Computed values

GGA-PBE predicts that the (010) orthorhombic NiFeB2 surface in Pmc21, no. 26 (11.7 Å thick) (remark: doubtful) has a work function φ of 5.1 eV.